Computed values

With LAK on r2SCAN geometries, we obtain for an O atom (bonded to 1 In and 2 Ga; 1.68 Å from the defect) at an O vacancy holding two H (charge +2; as one H on metal and a hydroxyl; the missing O was bonded to 1 In, 1 Ga and 2 Zn; nearest metals In at 1.8 Å, Zn at 2.0 Å, Zn at 2.2 Å, Ga at 2.4 Å and Zn at 3.6 Å) in a-InGaZnO (In:Ga:Zn = 2:1:1) (remark: such values missed their lab check; a learned potential made the glass) a nuclear quadrupole coupling constant C_Q of ¹⁷O of -3.44 MHz.